Computed values

DFT-HSE06 predicts that Hf2SiB6 (P6/mmm, no. 191) has a V/N of 9.7 Å³ per atom.